DFT results

| Crystal | Symmetry | Case | expt. | Theory | Remark | Formation enthalpy [eV atom⁻¹] |
|---|---|---|---|---|---|---|
| monoclinic Zr2NbTe6 | C2/m, #12 | freestanding sheet, number of layers: 1 | - | DFT-LDA | doubtful: it includes the strain energy of another functional's geometry | -0.6 |
| FrPbCO3F | P-6m2 | - | - | HSE06 hybrid DFT | - | -1.8 |
| orthorhombic Nb2Cr6Sn | Immm, #71 | - | - | PET-OMat-S (machine-learned potential) | - | 0.1 |
| monoclinic RbHgSbSe3 | P2_1/c, #14 | - | - | r2SCAN meta-GGA | - | -0.6 |
| Ta2Pd3 | I4/mmm | - | - | r2SCAN meta-GGA | - | -0.3 |
| V6TeSe | Pm-3 | - | - | HSE06 hybrid DFT | - | -0.3 |
| triclinic Pb3TeSeBr2 | P-1, #2 | - | - | DFT-LDA | doubtful: it includes the strain energy of another functional's geometry | -0.8 |
| orthorhombic CdHg4SSe4 | Imm2, #44 | - | - | mBEEF | doubtful: it includes the strain energy of another functional's geometry | -0.3 |
| Li2LaSbO4 | Imma | - | - | r2SCAN meta-GGA | - | -2.3 |
| rhombohedral InAl2B2As5 | R3m, #160 | - | - | r2SCAN meta-GGA | - | -0.1 |
| orthorhombic Hf2Cu3Ga | Fmmm, #69 | - | - | HSE06 hybrid DFT | - | -0.2 |
| monoclinic W4B3 | C2/m, #12 | - | - | r2SCAN meta-GGA | - | -0.2 |
| Pd5Se2 | C2/c | - | - | HSE06 hybrid DFT | doubtful: it includes the strain energy of another functional's geometry | -0.3 |
| tetragonal CaRhP | I4_1md, #109 | - | - | DFT (PBEsol) | - | -1.0 |
| Zn2SiO4-V | Imma, #74 | - | Zn2SiO4 (R-3): formation enthalpy -1636.7 kJ/mol (298 K) | r2SCAN+D3(BJ)-ATM | - | -2.2 |
| monoclinic Zn4Hg4SeSTe6 | Cm, #8 | - | - | BEEF-vdW | - | -0.3 |
| tetragonal ordered Cd0.8Zn0.2S | I-4, #82 | - | - | PBEsol+D3(BJ) | doubtful: it includes the strain energy of another functional's geometry | -0.7 |
| trigonal TaMo5 | P-3m1, #164 | - | - | r2SCAN meta-GGA | - | -0.1 |
| SrCaGe | P-62m | - | - | DFT (PBEsol) | - | -0.6 |
| tetragonal K2Cu2Si3C | I4mm, #107 | - | - | PET-OMAD-S (machine-learned potential) | - | 0.7 |
| CdHgZnS3 | C2 | - | - | DFT (PBEsol) | - | -0.4 |
| monoclinic Ba3In2As3P | Cm, #8 | - | - | r2SCAN meta-GGA | - | -1.0 |
| monoclinic PbSn2HgTe4 | P2/m, #10 | - | - | optPBE-vdW | doubtful: it includes the strain energy of another functional's geometry | -0.2 |
| tetragonal Ga2SnTe | I-42d, #122 | - | - | WC | doubtful: it includes the strain energy of another functional's geometry | -0.1 |
| ZrSHCl | R3m | sheet, 1 layer | - | PET-OMat-S+D3(BJ) (machine-learned potential) | - | -1.5 |
| trigonal Mg2CdHf3N6 | P31m, #157 | - | - | HSE06 hybrid DFT | - | -1.2 |
| rhombohedral V2GaC | R-3m, #166 | - | - | MS0 | doubtful: it includes the strain energy of another functional's geometry | -0.4 |
| CsK3NiO4 | Cm | - | - | r2SCAN meta-GGA | - | -1.2 |
| monoclinic Fe2PdMn5Co | Cm, #8 | - | - | DFT (PBEsol) | doubtful | 0.0 |
| TaRhAl2 | P4/mmm | - | - | DFT (PBEsol) | - | -0.7 |
| orthorhombic ordered Hf0.25Ti0.75Au | Fmm2, #42 | - | - | HSE06 hybrid DFT | - | -0.5 |
| trigonal Co2AuCuSn4 | P-3m1, #164 | - | - | r2SCAN meta-GGA | - | 0.0 |